Within HSE06 on r²SCAN geometries, an O atom (bonded to 4 In; 2.81 Å from the defect) at interstitial H (charge +1; as a hydroxyl; nearest metals In at 2.4 Å, In at 2.4 Å, In at 2.8 Å, In at 2.9 Å and In at 3.3 Å) in am-In₂O₃ (remark: such values missed their lab check; a learned potential made the glass) is found to have a ¹⁷O quadrupole coupling constant (C_Q) of 2.50 MHz.

Within HSE06 on r²SCAN geometries, an O atom (bonded to 3 Ga; 3.10 Å from the defect) at interstitial H (charge +1; as a hydroxyl; nearest metals Ga at 2.4 Å, Ga at 2.5 Å, In at 2.7 Å, Ga at 2.8 Å and Ga at 3.0 Å) in amorphous In-Ga oxide (In:Ga = 1:5) (remark: such values missed their lab check; a learned potential made the glass) is found to have a ¹⁷O quadrupole coupling constant (C_Q) of 6.14 MHz.

An O atom (bonded to 2 In and 3 Zn; to 2 In and 2 Zn without the defect; 2.48 Å from the defect) at an O vacancy holding one H (charge +1; as H on metal; the missing O was bonded to 1 In, 1 Ga and 2 Zn; nearest metals Zn at 1.7 Å, Zn at 1.8 Å, Ga at 2.1 Å, In at 3.0 Å and Zn at 3.2 Å) in amorphous InGaZnO4 (cooled at 3 K/ps) was studied in HSE06 on r²SCAN geometries (remark: such values missed their lab check; a learned potential made the glass; includes a lasting rearrangement of the glass), where its ¹⁷O quadrupole coupling constant (C_Q) equals 1.93 MHz.

Within r²SCAN, an O atom (bonded to 3 In; 3.91 Å from the defect) at an O vacancy holding two H (charge +2; as one H on metal and a hydroxyl; the missing O was bonded to 3 In; nearest metals In at 2.0 Å, In at 2.2 Å, In at 2.2 Å, Ga at 3.0 Å and Zn at 3.1 Å) in In-Ga-Zn oxide (amorphous, 4:2:3 metal atomic ratio) (remark: such values missed their lab check; a learned potential made the glass) is found to have a ¹⁷O quadrupole coupling constant (C_Q) of 6.27 MHz and a η_Q of 0.31.

An O atom (bonded to 3 In and 1 Ga; 3.23 Å from the defect) at an O vacancy holding one H (charge +1; as H on metal; the missing O was bonded to 3 In and 1 Zn; nearest metals In at 2.0 Å, In at 2.2 Å, Zn at 2.3 Å, In at 2.4 Å and Zn at 3.2 Å) in In-Ga-Zn oxide (amorphous, 4:1:1 metal atomic ratio) was studied in LAK on r²SCAN geometries (remark: such values missed their lab check; a learned potential made the glass), where its ¹⁷O quadrupole coupling constant (C_Q) equals 1.97 MHz.

Within r²SCAN with semicore states, an O atom (bonded to 2 In and 1 Zn at 1.93 to 2.18 Å) in In-Ga-Zn oxide (amorphous, 2:2:1 metal atomic ratio) (undefected host, quenched structure no. 7) (remark: such values missed their lab check; a learned potential made the glass) is found to have a ¹⁷O quadrupole coupling constant (C_Q) of 4.26 MHz.

Within LAK on r²SCAN geometries, an O atom (neighbours Ga at 1.82 Å (which has 4 O), Ga at 1.82 Å (4 O), In at 2.21 Å (6 O); 2.55 Å from the defect) at an O vacancy holding one H (charge +1; as H on metal; the missing O was bonded to 1 Ga and 2 Zn; nearest metals Zn at 1.7 Å, Zn at 1.8 Å, Ga at 2.6 Å, Zn at 3.1 Å and Ga at 3.2 Å) in In-Ga-Zn oxide (amorphous, 1:1:2 metal atomic ratio) (remark: such values missed their lab check; a learned potential made the glass; the sign means little, as η is near 1) is found to have a ¹⁷O quadrupole coupling constant (C_Q) of 4.93 MHz and a η_Q of 0.95.

Within r²SCAN, an O atom (bonded to 3 In and 1 Zn; 2.67 Å from the defect) at an O vacancy (charge +2; the missing O was bonded to 3 In and 1 Zn; nearest metals Zn at 1.9 Å, In at 2.1 Å, In at 2.4 Å, In at 2.9 Å and In at 3.3 Å) in amorphous indium-zinc oxide (2:1 In:Zn) (remark: such values missed their lab check; a learned potential made the glass; includes a lasting rearrangement of the glass) is found to have a ¹⁷O quadrupole coupling constant (C_Q) of -1.93 MHz and a η_Q of 0.59.

Within r²SCAN, an O atom (bonded to 1 In and 2 Ga; 2.51 Å from the defect) at an O vacancy (charge +2; the missing O was bonded to 3 In; nearest metals In at 1.9 Å, In at 2.3 Å, In at 2.4 Å, In at 3.1 Å and Ga at 3.2 Å) in amorphous indium-gallium oxide (1:1 In:Ga) (remark: such values missed their lab check; a learned potential made the glass) is found to have a ¹⁷O quadrupole coupling constant (C_Q) of 4.00 MHz and a η_Q of 0.15.

Within r²SCAN, an O atom (bonded to 2 In and 1 Ga; to 2 In, 1 Ga and 1 Zn without the defect; 2.44 Å from the defect) at interstitial H (charge +1; as a hydroxyl; nearest metals In at 2.4 Å, In at 2.5 Å, In at 2.6 Å, Ga at 3.1 Å and In at 3.1 Å) in In-Ga-Zn oxide (amorphous, 3:1:1 metal atomic ratio) (remark: such values missed their lab check; a learned potential made the glass) is found to have a ¹⁷O quadrupole coupling constant (C_Q) of 3.38 MHz and a η_Q of 0.73.

An O atom (bonded to 1 In and 3 Zn at 2.01 to 2.17 Å) in amorphous indium-zinc oxide (1:2 In:Zn) (undefected host, quenched structure no. 1) was studied in r²SCAN (remark: such values missed their lab check; a learned potential made the glass), where its ¹⁷O quadrupole coupling constant (C_Q) equals 3.67 MHz and its η_Q equals 0.54.

An O atom (bonded to 1 In, 1 Ga and 2 Zn; to 1 In and 2 Zn without the defect; 3.63 Å from the defect) at interstitial H (charge +1; as a hydroxyl; nearest metals In at 2.5 Å, Zn at 2.5 Å, Zn at 2.5 Å, Ga at 2.7 Å and Ga at 3.0 Å) in amorphous In-Ga-Zn oxide (In:Ga:Zn = 3:1:2) was studied in HSE06 on r²SCAN geometries (remark: such values missed their lab check; a learned potential made the glass), where its ¹⁷O quadrupole coupling constant (C_Q) equals -3.54 MHz.

An O atom (bonded to 2 In and 1 Ga; 3.74 Å from the defect) at interstitial H (charge -1; as H on metal; nearest metals Ga at 1.9 Å, In at 2.0 Å, Zn at 2.5 Å, In at 3.0 Å and In at 3.1 Å) in amorphous In-Ga-Zn oxide (In:Ga:Zn = 2:1:1) was studied in LAK on r²SCAN geometries (remark: such values missed their lab check; a learned potential made the glass; usually not the lowest form at this charge), where its ¹⁷O quadrupole coupling constant (C_Q) equals 3.89 MHz.

An O atom (bonded to 3 Ga; 3.01 Å from the defect) at interstitial H (charge -1; as H on metal; nearest metals Ga at 1.6 Å, Ga at 2.4 Å, Ga at 2.6 Å, Ga at 2.9 Å and Ga at 2.9 Å) in am-Ga₂O₃ was studied in HSE06 on r²SCAN geometries (remark: such values missed their lab check; a learned potential made the glass; the structure isn't a minimum in HSE06; usually not the lowest form at this charge), where its ¹⁷O quadrupole coupling constant (C_Q) equals 5.92 MHz.

Within r²SCAN, an O atom (bonded to 2 In and 1 Zn; 2.98 Å from the defect) at interstitial H (charge +1; as a hydroxyl; nearest metals In at 2.5 Å, In at 2.7 Å, In at 2.7 Å, Zn at 2.8 Å and Zn at 2.9 Å) in amorphous indium-zinc oxide (1:1 In:Zn) (remark: such values missed their lab check; a learned potential made the glass; includes a lasting rearrangement of the glass; the sign means little, as η is near 1) is found to have a ¹⁷O quadrupole coupling constant (C_Q) of 5.98 MHz and a η_Q of 0.90.

Within r²SCAN with semicore states, an O atom (bonded to 1 Ga and 2 Zn at 1.83 to 1.98 Å) in In-Ga-Zn oxide (amorphous, 1:1:4 metal atomic ratio) (undefected host, quenched structure no. 2) (remark: such values missed their lab check; a learned potential made the glass) is found to have a ¹⁷O quadrupole coupling constant (C_Q) of -2.67 MHz.